| Crystal | Space group | System | Theory | Remark | Result |
|---|---|---|---|---|---|
| TaNbN2 | Imm2 | B substituting for N (next to 4 Nb and 2 Ta), 5% B | PBE | doubtful | electronic DOS in a window of about ±0.4 eV centered on the Fermi energy 0.222 states/eV per atom |
| ordered GaAs0.25Sb0.75 | No. 156 | - | PBE | - | electronic DOS in a window of about ±0.4 eV centered on the Fermi energy 0.056 states/eV per atom |
| GaSb (gallium antimonide) | No. 119 | neutral Sb_Ga center, cell size N_atoms = 32 | r2SCAN | - | electronic DOS in a window of about ±0.4 eV centered on the Fermi energy 0.382 states/eV per atom |
| ordered Hf1.5Zr0.5Au3In3 | No. 121 | - | r2SCAN | - | electronic DOS in a window of about ±0.4 eV centered on the Fermi energy 0.558 states/eV per atom; mixing energy relative to Zr2Au3In3 and Hf2Au3In3 in the P-4m2 structure 5.890 meV per atom |
| Pd-Cu compound PdCu3 | No. 166 | Zn_Pd center, 25% Zn doping, -1% biaxial strain in the (111) plane | r2SCAN | - | electronic DOS in a window of about ±0.4 eV centered on the Fermi energy 0.270 states/eV per atom |
| Ti2ZrS3Se3 | No. 156 | - | LDA | - | electronic DOS in a window of about ±0.4 eV centered on the Fermi energy 0.286 states/eV per atom |
| WGeSi | Cm | Bi substituting for Si (next to 5 Ge and 5 W), 1 in 12 | optB88-vdW | - | electronic DOS in a window of about ±0.4 eV centered on the Fermi energy 0.221 states/eV per atom |
| Sn6Ge5Si | No. 1 | neutral H_i center, cell size N_atoms = 24 | r²SCAN+rVV10 | doubtful | electronic DOS in a window of about ±0.4 eV centered on the Fermi energy 0.141 states/eV per atom |
| PbGeCSi | No. 160 | N_C center, x_N = 25% | LDA | - | electronic DOS in a window of about ±0.4 eV centered on the Fermi energy 0.154 states/eV per atom |
| HfTi3N4 | R-3m | Bi substituting for Hf, 1 in 4 | PBEsol | - | electronic DOS in a window of about ±0.4 eV centered on the Fermi energy 0.389 states/eV per atom |
| Pt-Ni-Al compound PtNi3Al4 | No. 146 | - | PW91 | - | electronic DOS in a window of about ±0.4 eV centered on the Fermi energy 0.277 states/eV per atom |
| ordered Sn0.1Ge0.9 | No. 160 | Al_Sn center, 1/4 substitution | PBE | - | electronic DOS in a window of about ±0.4 eV centered on the Fermi energy 0.085 states/eV per atom |
| vanadium tungsten cobalt silicide (VWCo2Si2) | No. 26 | Ni_Co center (12-fold site), x_Ni = 25% | r²SCAN+SOC | - | electronic DOS in a window of about ±0.4 eV centered on the Fermi energy 0.656 states/eV per atom |
| HfTi3Si4 | Pm | - | r²SCAN+rVV10 | - | electronic DOS in a window of about ±0.4 eV centered on the Fermi energy 0.337 states/eV per atom |
| Nb4VS8 | P63/mmc | - | PBE | doubtful | electronic DOS in a window of about ±0.4 eV centered on the Fermi energy 0.300 states/eV per atom; spin polarisation in the vicinity of the Fermi level 31.48 % |
| ordered Si0.125Ge0.875 | No. 8 | neutral Ge_i center, cell size N_atoms = 32 | GFN1-xTB (tight binding) | - | electronic DOS in a window of about ±0.4 eV centered on the Fermi energy 0.211 states/eV per atom |
| ordered Ta0.5Nb0.5Al3 | No. 12 | Zn_Al center (next to 8 Al, 2 Nb and 2 Ta), 1/18 substitution | LDA | - | electronic DOS in a window of about ±0.4 eV centered on the Fermi energy 0.204 states/eV per atom |
| Zn2In2Se3S | P4/mmm | - | BLYP | - | electronic DOS in a window of about ±0.4 eV centered on the Fermi energy 0.251 states/eV per atom |
| WSnS2Se2 | No. 156 | neutral V_Se center (next to 3 W), cell size N_atoms = 24 | rev-vdW-DF2 | - | electronic DOS in a window of about ±0.4 eV centered on the Fermi energy 0.387 states/eV per atom |
| infinite-layer CaCuO2 | - | neutral V_O center, cell size N_atoms = 32 | PBE | - | electronic DOS in a window of about ±0.4 eV centered on the Fermi energy 0.182 states/eV per atom |
| ordered W0.75Mo0.25Si2 | No. 10 | neutral V_Si center (site 1 of 4), cell size N_atoms = 24 | PBEsol | - | electronic DOS in a window of about ±0.4 eV centered on the Fermi energy 0.364 states/eV per atom |
| Nb2SSe3 | P3m1 | neutral Nb vacancy (next to 6 Se), 24-atom cell | PBE+D3(BJ) | - | electronic DOS in a window of about ±0.4 eV centered on the Fermi energy 0.589 states/eV per atom |
| tantalum molybdenum selenide (TaMoSe4) | - | As_Se center (next to 1 Mo and 2 Ta) in a sheet, 1/24 substitution | optB88-vdW | - | electronic DOS in a window of about ±0.4 eV centered on the Fermi energy 0.518 states/eV per atom |
| tantalum tungsten molybdenum sulfide (TaW2MoS8) | No. 25 | Cl_S center (next to 2 Ta and 1 W), 1/16 substitution | PBE+D3(BJ) | - | electronic DOS in a window of about ±0.4 eV centered on the Fermi energy 0.133 states/eV per atom |
| Nb5CN4 | No. 87 | - | PBE | - | electronic DOS in a window of about ±0.4 eV centered on the Fermi energy 0.412 states/eV per atom |
| Pt3PdGeSi3 | No. 6 | - | r2SCAN | - | electronic DOS in a window of about ±0.4 eV centered on the Fermi energy 0.235 states/eV per atom |
| alpha-tantalum metal | - | neutral C_i center, cell size N_atoms = 32 | PBE | - | electronic DOS in a window of about ±0.4 eV centered on the Fermi energy 1.098 states/eV per atom |
| CoNiSi | F-43m | - | PBEsol | doubtful | electronic DOS in a window of about ±0.4 eV centered on the Fermi energy 1.277 states/eV per atom; spin polarisation in the vicinity of the Fermi level -56.81 % |
| Y3FeCu | P63/m | - | MS2 | - | electronic DOS in a window of about ±0.4 eV centered on the Fermi energy 1.135 states/eV per atom; spin polarisation in the vicinity of the Fermi level -17.37 %; maximum local spin moment 1.927 Bohr magnetons |
| hafnium tantalum selenide (HfTa3Se8) | No. 47 | - | r2SCAN | - | electronic DOS in a window of about ±0.4 eV centered on the Fermi energy 0.451 states/eV per atom |
| ordered Si1.5Ge0.5C | No. 25 | neutral V_C center (site 2 of 3), cell size N_atoms = 24 | PBEsol | - | electronic DOS in a window of about ±0.4 eV centered on the Fermi energy 0.196 states/eV per atom |
| tungsten tantalum sulfide (WTaS4) | No. 164 | - | r2SCAN | - | electronic DOS in a window of about ±0.4 eV centered on the Fermi energy 0.307 states/eV per atom |